We ran RPBE on a single Ir adatom on fcc Co(100) and found that its adatom–Co bond length (shortest) at the lowest-barrier diffusion transition state is 2.30 angstrom, its Δz from the clean surface's topmost atom, at the saddle point of the hop with the lowest activation energy is 1.81 angstrom, its net Bader charge at the saddle point of the lowest-energy hopping path is -0.46 e and its abs(μ_spin) on the adatom (Hirshfeld, easiest-hop saddle) is 1.53 μB.